Computed values

Formula, Symmetry, Case, Method, Remark, Result
AlCNSi, P3m1, at 2 GPa, GW (G0W0 from r²SCAN), -, calculated smallest direct gap 5.945 eV
AlCaOY₂, P4/mmm, -, HSE12s, without LO-TO splitting, top optical phonon 403 cm-1
NbMnPt2, I4/mmm, -, SevenNet-l3i5 (machine-learned potential), not the ground state, volume 15.5 Å³/atom
MoP₂, Cmc2₁, -1% uniaxial deformation along [100], r²SCAN, -, lowest optical phonon at the zone centre (negative if imaginary) 218.2 cm⁻¹
AlCuNi, Imm2, -, optPBE-vdW, -, volume 12.3 Å³/atom
O₈Sc₄Ti, C2/m, "ε_biax = +1.5% in the (010) plane, all other strains zero", DD-r²SCANH, -, calculated smallest direct gap 5.361 eV
ZrAgAl, P-6m2, +0.75% uniaxial strain along [0001], LDA, -, calculated band gap 0.00 eV
O₅Ta₂, Pmmn, -2% uniaxial deformation along [001], r²SCAN, -, longest distance from O to its first shell of neighbours 2.212 Å; mean transverse strain 0.252 %
Al₃Cu₄Mo, P4/mmm, using the MoRu₄Al₃ cell parameters, HSE, -, calculated band gap 0.00 eV
Cu₂O₄Sr, Pmna, -, r²SCAN, -, lowest optical phonon at the zone centre (negative if imaginary) 67.38 cm⁻¹; mean lattice thermal conductivity at 300 K 9.961 W/(m K); mean lattice thermal conductivity at 300 K with a single isotope of each element 10.03 W/(m K)
Cd₃HgP₄Sb₄, R3m, -, MACE-MPA-0 (machine-learned potential), -, energy of formation 0.14 eV/atom
Pt2Cl5F3, Cm, -, TASK, -, mean electron mass 0.82 m_e
VIrRh, P63/mmc, -, SevenNet-0 (machine-learned potential), -, shear modulus (Hill average) 42.22 GPa; Young's modulus (Hill average) 120.1 GPa; elastic constant C11 318.5 GPa; elastic constant C12 258.9 GPa; elastic constant C13 177.8 GPa; elastic constant C33 469.1 GPa
Sr2SSe, P4/mmm, -0.75% biaxial strain in the (110) plane, HSE, -, calculated band gap 3.23 eV
BiSeI, C2/m, -, HSE06+D3(BJ), -, mean electron mass 0.21 m_e
IrO₂, P4₂/mnm, -1% uniaxial deformation along [110], GGA-PBEsol, -, "density of states within about 0.2 eV of the Fermi level 0.469 states/eV per atom; Drude plasma energy (mean over directions) 3.959 eV; resistivity times mean free path, ρλ (mean over directions) 11.81 10⁻¹⁶ Ω m²; energy relative to the unstrained cell 1.544 meV/atom; uniaxial stress, positive in tension -4.852 GPa"
Rb2KTlI4, P2/m, "+2.4% uniaxial strain along [100], other dimensions held", rVV10, -, calculated smallest direct gap 3.226 eV
S₂Sb₂Se, R-3m, -0.75% biaxial strain parallel to (0001), r²SCAN+D3(BJ), doubtful, energy relative to the unstrained cell 0.944 meV/atom
C₂NbV₂, R-3m, -, r²SCAN, -, volume 11.1 Å³/atom
Al₃In₅, Amm2, -, rev-vdW-DF2, -, calculated band gap 0.00 eV
MoReS₈Sn₂, P3m1, -, optB88-vdW, -, volume 20.6 Å³/atom
AgAl₆CuNi₄, C2/m, using the Ti₄CuAgAl₆ cell parameters, LDA, -, calculated band gap 0.00 eV
O₁₁Sb₂Ti₄, C2/m, -, vdW-DF3-opt2, -, calculated band gap 1.96 eV
Mg2Y2LuIn, P-3m1, +1.5% biaxial strain in the (0001) plane, PET-OMAD-S (machine-learned potential), -, lowest optical phonon at the zone centre (negative if imaginary) 65.42 cm⁻¹